Computed values

formula	symmetry	case	theory	remark	result
nitrogen adatom on a single layer of MoSi2N4 in vacuum, with no substrate	-	-	r2SCAN+rVV10	not checked against measurements	formation energy when neutral (from N2 gas) 4.68 eV
F-bearing fluorinated hexagonal La2O3(0001), restructured, after 0.8 HF/nm² have adsorbed	-	removal of one surface atom as LaF3(g), 1.20 nm² supercell	RPBE//r2SCAN+rVV10	not checked against measurements; a rebuilt layer, which a real surface needn't reach; an upper bound	removal energy (at the easiest site found, with any ligands taken from the surface) 3.66 eV
the aqueous cleavage of the Si-O bond of Si-OH at a corner of the cage Si4O6, whose other corners bear H (a cluster model of SiO2) by HF2⁻	-	3 further explicit waters, etchant at 1 mol/L, associative path	LC-ωPBE-D3(BJ)/SMD//B3LYP-D4	this method missed its lab check; the change with temperature is unreliable	log10 of the Eyring rate per bond in s⁻¹ (80 °C, 1 mol/L of etchant) 5.8
bare (10-10) face of AlN	-	N atom (in C6H18N3Ti; bonded to 2 C and Ti) of the adsorbed product of the step Ti(NMe2)4 → Ti(NMe2)3* + NMe2*, surface coverage 1.08 nm⁻²	HSE06 ΔSCF on r2SCAN+rVV10 geometries	its lab check passed, but had no case like this; the product may have lower forms	core-level N 1s binding energy (from the vacuum level of the adsorbate-free surface, calibrated to one measured line) 402.99 eV; core-level N 1s binding-energy shift (relative to the substrate's own line) 1.87 eV
(101)-oriented alpha-cristobalite SiO2 with 4.9 Q3 Si-OH surface sites per nm²	-	band of the Si-C stretch of CH2 bonded to C and Si (mixed with the symmetric Si-O stretch of O bonded to two Si; skeletal bend at Si bonded to C, two Cl and O; one mode per cell) at the reacting site after the step O-H* + Si(nPr)Cl3 → O-Si(nPr)Cl2* + HCl, 1.6 nm² surface cell	rev-vdW-DF2	the product may have lower forms	mean length of the stretching bonds 1.853 Å
near-interfacial V_O defect containing 2 added F atoms, m-HfO2(001) on a-SiO2	-	z = 0.5 Å into m-HfO2, with z = 0 at interface 2	DFT-r2SCAN	one site in one model; includes a wider rearrangement of the stack; not checked against measurements	binding energy (positive if bound) relative to 2 free F atoms (charge 0 before and after) 12.96 eV; binding energy (positive if bound) relative to 2 free F atoms (Fermi level at the VBM of monoclinic HfO2) 7.88 eV; binding energy (positive if bound) relative to 2 free F atoms (Fermi level at mid-gap of monoclinic HfO2) 12.47 eV; binding energy (positive if bound) relative to 2 free F atoms (Fermi level at the CBM of monoclinic HfO2) 12.76 eV
MgO	-	Na dopant on a Mg site neighboring a N dopant on an O site (Na_Mg–N_O), charge 0, spin 1, about C2v symmetry, nucleus: Na with 5 O at 2.15 to 2.22 Å and 1 N at 2.24 Å, part of the defect, 2.24 Å from the atom with the most spin	DFT-HSE06	-	quadrupole coupling eQVzz/h of ²³Na 2.32 MHz; field-gradient asymmetry η 0.16; net spin on the atom (in its Voronoi cell) 0.022 electrons; net s spin on the atom (in its PAW sphere) 0.001 electrons; net p spin on the atom (in its PAW sphere) 0.005 electrons
rutile TiO2	-	vacant O site (Va_O), spin magnetic moments of 1 and 2 μB in charge states +1 and 0, respectively	DFT-HSE06	depends on the cell's size; from an extrapolated curve; such barriers missed their lab check, and real ones can be far lower	classical capture barrier from the configuration-coordinate curves (electron capture at charge +1) 0.12 eV; Marcus capture barrier (electron capture at charge +1) 0.12 eV
HCOOH* → COOH* + H* on acac-precovered Ru(10-15) (1.8 acac/nm²)	-	1.69 nm² cell, acac: acetylacetonate	harmonic transition-state theory on optB88-vdW//rev-vdW-DF2	the same calculation in rev-vdW-DF2 missed its lab check on clean surfaces' barriers; any barrier to entering the layer is left out; the saddle is mainly another motion than the bond's breaking	log10 of the reaction probability per collision from the gas (300 °C, if the layer doesn't block it) 0.0
SiH3(NiPr2) adsorbed on chlorinated monoclinic HfO2(-111), with 2.3 terminal Cl and 6.9 bridging Cl per nm²	-	coverage 0.76 per nm², intact	rev-vdW-DF2//r2SCAN+rVV10	not checked against measurements	adsorption energy (negative if bound) -0.46 eV
F_O defect in a-In-Ga-Zn-O with a cation ratio of In:Ga:Zn = 2:1:2	-	at an O site with original Zn–O bonds of 2.03 and 2.08 Å and In–O bonds of 2.11 and 2.25 Å	DD-PBE0	a learned potential made the glass; not checked against measurements; one site in one model; includes a lasting rearrangement of the glass	Fermi level, counted upwards from the conduction band minimum, at which the ion takes two electrons and parts into a neutral O vacancy and a distant ion (charge +1) 0.33 eV
bimolecular gas-phase addition step N2H4 + OsO4 → OsO3(NH2NH)(OH)	-	-	PW6B95-D3(BJ)//ωB97X-D3(BJ)	not checked against measurements; part of the path wasn't followed, so the barrier may be higher	activation enthalpy at 298 K (from separated reactants, singlet path) 96.4 kJ/mol
clean ZrN(100) surface after uptake of 14.3 Br atoms/nm²	-	0.84 nm² supercell	r2SCAN+rVV10	a rebuilt layer, which a real surface needn't reach; from a provisional projection; its electronic state is in doubt	mean ICOHP of the intact back bonds to N before the modification (surface Zr bonded to 1 Br of the added atoms) -3.19 eV; mean ICOHP of the intact back bonds to N after the modification (surface Zr bonded to 1 Br of the added atoms) -3.54 eV
amorphous Ga-Zn-O with Ga:Zn = 1:2	-	Zn atom (bonded to 4 O; 3.31 Å from the defect) at interstitial H (charge +1; as a hydroxyl; nearest metals Ga at 2.5 Å, Zn at 2.5 Å, Zn at 2.8 Å, Ga at 3.0 Å and Zn at 3.3 Å)	LAK on r2SCAN geometries	such values missed their lab check; a learned potential made the glass; includes a lasting rearrangement of the glass	quadrupole coupling C_Q of ⁶⁷Zn -10.7 MHz
rutile GeO2	P42/mnm	F on O's site next to N on O's site, charge 0, C2v symmetry, local vibrational mode: the 2nd highest of 2	DFT-r2SCAN	may lie within the host's longitudinal optical band	share of the mode's kinetic energy (on the defect's N) 0.80; share of the mode's kinetic energy (on a Ge 1.80 Å from the defect's N, the higher in share of 2 such) 0.03; share of the mode's kinetic energy (on a Ge 1.80 Å from the defect's N, the lower in share of 2 such) 0.03; angle of the motion from the c axis (for the defect's N) 0 degrees
fluorinated m-ZrO2(-111) with 18.0 F/nm²	-	reaction Zr* + pyridine(g) → Zr(py)* (py = pyridine) at a top Zr atom (originally bonded to 6 F; already out on the surface, 6.4 Å from its lattice site), reconstructed surface, 1.33 nm² cell	rev-vdW-DF2//r2SCAN+rVV10	not checked against measurements; includes a rearrangement of the surface; the surface has many rebuilt forms, and lower ones may exist; the surface is metastable, as it has a lower form	reaction energy of the ligand's uptake -1.50 eV
2nd intermediate in Ge-Si cleavage with HF2⁻(aq) as the etching species and the GeH2F-SiH3 cluster standing in for SiGe	-	3 further explicit waters, etchant at 1 mol/L, associative path; at this point: with the bond broken and a new group on the center	ωB97M-V/SMD//B3LYP-D4	-	Ge-Si Wiberg bond order (bond to the leaving group) 0.08; intrinsic atomic orbital charge on the central Ge 1.26 e; intrinsic atomic orbital charge on the leaving Si -0.23 e
unpassivated β-Si3N4 (0001) surface	-	etch step *NH2 + *NH → *N + NH3(g) (NH3 forming from NH2 and a neighbouring NH; once the site has reacted with 3 HBr), cell area 1.50 nm²	rev-vdW-DF2//r2SCAN+rVV10	not checked against measurements; the surface is metastable, as it has a lower form	desorption energy of the gaseous product 1.83 eV
zinc-blende ZnS(110) at one H2S per top Zn, of which 1/3 have split into SH and H	-	surface Zn atom (bonded to 3 S, and to Br of the adsorbate; 2.0 Å below the adsorbate-free surface's top heavy atom) beside reacted HBr (split into Br (on Zn) and H (on S)), surface coverage 0.82 nm⁻²	PBEsol ΔSCF on r2SCAN+rVV10 geometries	its lab check passed, but had no case like this; the surface is metastable, as it has a lower form; its calibration, in a metal, may not carry over; other products may be lower	core-level Zn 2p3/2 binding energy (from the vacuum level of the adsorbate-free surface, calibrated to one measured line) 1026.35 eV
Pca2₁ HfO2 with 6.25% Ca on cation sites, compensated by vacancies on 3.12% of O sites	-	biaxially strained (0%) (111) film, single Hf30Ca2O62 SQS, coherent polarization reversal through the tetragonal structure	DFT-r2SCAN	not checked against measurements; the tetragonal structure is distorted	switching barrier 54.9 meV per formula unit; energy of the reversed state relative to the start, with the dopants left in place 40.8 meV per formula unit; spontaneous polarization (half the charge switched along c) 43.4 μC/cm²
Co atom inserted into amorphous WO3	-	charge state q = +3, lowest-energy site per supercell, averaged over supercells	DFT-r2SCAN	a learned potential made the glass	Bader charge of Co 1.74 e; net spin moment 4 μB
decomposition of SiH2I2* to SiHI2* + H* over silicon-terminated NiSi2(111) with preadsorbed nickel (15.6 atoms/nm²)	-	supercell area of 1.15 nm²	harmonic transition-state theory on rev-vdW-DF2	this method missed its lab check on clean surfaces' barriers; an adsorbed state may be short-lived; it may split as it lands	log10 of the forward rate constant in s⁻¹ (200 °C) 12.4; log10 of the forward rate constant in s⁻¹ (300 °C) 12.5; log10 of the forward rate constant in s⁻¹ (400 °C) 12.6
NiSi(010) (clean surface, Pnma indexing, b = shortest axis)	-	N atom (in C2H6N; bonded to 2 C, and to Si of the surface) of reacted Sn(NMe2)4 (split into C6H18N3Sn (on Ni and Si) and C2H6N (on Si)), surface coverage 0.44 nm⁻²	r2SCAN on r2SCAN+rVV10 geometries	the thin slab distorts; the surface is metastable, as it has a lower form; other products may be lower	Bader charge of N (ground state) -1.52 e; Bader charge of N (with the core hole, counting its charge) -1.34 e; adsorbate's gain of Bader electrons with the core hole (which overstates the charge transfer) 0.43
Cl diffusion along the coincidence interface of Ir(111) with N-terminated wurtzite AlN(000-1)	-	periodic interface cell with 4:3 surface cells, 30° between the lattices, AlN strain 1% × 1%	RPBE	the same calculation in r2SCAN missed its lab check; an idealized interface	migration barrier of the Cl interstitial or interstitialcy (along [-101]) 1.37 eV; migration barrier of the Cl interstitial or interstitialcy (along [1-21]) 1.37 eV
dissociation of Al(N(CH3)2)Cl2* into Al(N(CH3)2)Cl* and Cl* on Al-terminated NiAl(100)	-	-	r2SCAN+rVV10//rev-vdW-DF2	this method puts whole depositions too far uphill	reaction energy (each species adsorbed separately) -0.16 eV
GaN	-	vacant Ga site neighboring a Be dopant on a Ga site (Va_Ga–Be_Ga), charge -2, spin 1, about C1 symmetry, nucleus: Be with 4 N at 1.76 to 1.82 Å, part of the defect, 1.76 Å from the atom with the most spin	PBEsol on HSE06 geometries	-	isotropic ⁹Be hyperfine coupling a 1.81 MHz; axial ⁹Be hyperfine coupling b (A∥ = a + 2b) -0.50 MHz; quadrupole coupling eQVzz/h of ⁹Be 0.19 MHz; net spin on the atom (in its Voronoi cell) -0.002 electrons
amorphous In-Zn-O with In:Zn = 1:1	-	In atom (bonded to 5 O; 2.83 Å from the defect) at an O vacancy (charge +2; the missing O was bonded to 2 In and 2 Zn; nearest metals Zn at 2.4 Å, In at 2.5 Å, Zn at 2.7 Å, In at 2.8 Å and Zn at 2.9 Å)	LAK on r2SCAN geometries	such values missed their lab check, which had only other elements; a learned potential made the glass	quadrupole coupling C_Q of ¹¹⁵In -99 MHz
monoclinic InGaZnO4	P2/m	Sn dopant on a Ga site neighboring a Li dopant on a Zn site (Sn_Ga–Li_Zn), Ga and Zn ordered in rows, charge +1, spin 1/2, about C1 symmetry, nucleus: Ga with 5 O at 1.85 to 2.12 Å, 1.97 Å from the atom with the most spin	DFT-HSE06	the isotropic part lacks core polarization	isotropic ⁶⁹Ga hyperfine coupling a -65.3 MHz; axial ⁶⁹Ga hyperfine coupling b (A∥ = a + 2b) -1.06 MHz
SiH3SiHSiH3 adsorbed on Ru/Si-terminated CsCl-type RuSi(110) precovered with 6.2 CO per nm²	-	supercell area of 0.97 nm²	rev-vdW-DF2	this method missed its lab check on clean surfaces; an adsorbed state may be short-lived	formation energy (against SiH4(g) and H2(g)) -0.96 eV
amorphous In-Ga-Zn oxide (In:Ga:Zn = 1:3:6)	-	O atom (bonded to 1 In, 1 Ga and 2 Zn; 3.75 Å from the defect) at interstitial H (charge -1; as a hydroxyl; nearest metals Zn at 2.5 Å, Zn at 2.6 Å, In at 2.7 Å, In at 2.8 Å and In at 3.1 Å)	DFT-r2SCAN	not checked against measurements; a learned potential made the glass; metals trap two of the electrons, and in HSE06 such forms are almost never as stable as charge +1; without the cell's charged background, about 0.2 eV higher per unit of positive charge; with the core hole its sign may differ	initial-state O 1s binding-energy shift (relative to its element's mean in the defect-free film) 0.13 eV; initial-state O 1s binding-energy shift (relative to the same atom without the defect) 0.09 eV
bare tetragonal SrTiO3(001), SrO-ended	-	ordered monolayer of the amine C4H11N (R-NH2 → RNH2*, R = butyl)	r2SCAN+rVV10 on rev-vdW-DF2 geometries	this kind of calculation missed its lab check	packing density with the lowest energy per molecule (out of 3.3 and 4.95) 3.30 molecules/nm²
gas-phase ligand-exchange reaction ZrCl4 + GeH4 → ZrHCl3 + GeH3Cl	-	-	r2SCAN-D4//ωB97X-D3(BJ)	not checked against measurements; the saddle lies below the separated products	activation enthalpy at 298 K (from separated reactants, singlet path) 138.6 kJ/mol